compound & symmetry & method & result \\
\hline
monoclinic F8 O5 Sc6 & Cm, #8 & r2SCAN+rVV10 & calculated electronic band gap 4.61 eV \\
tetragonal Y-Pt-Al compound YPt5Al & P4/mmm, #123 & DFT-r2SCAN & magnetization M 0.00 μ_B/atom \\
orthorhombic palladium tin oxide PdSn3O8 & Cmmm, #65 & r2SCAN+rVV10 & magnetization M 0.00 μ_B/atom \\
Li3PO4 & I-42m & DFT-r2SCAN & K0 80 GPa \\